Q: What does r²SCAN give for Sn_{Hf}–Fᵢ in baddeleyite-type hafnia (charge -3, atom: O with 3 Hf at 1.99 to 2.89 Å, 1 Sn at 2.32 Å, 1 F at 2.39 Å and 1 O at 2.40 Å, 2.3 Å from the defect)?
A: The QTAIM atomic charge of O in the ground state is -1.28 e and the Bader charge difference Δq of O (defective minus pristine crystal) is 0.01 e.